Simulation summary

At the r2SCAN+rVV10 level, Ir1 La4 N1 Se2 (space group P2/m) shows a density of states at the Fermi level of 0.53 per eV per atom.
At the r²SCAN level, Sr5Pt2In (space group I4/mcm) shows a ΔHf of -0.7 eV per atom.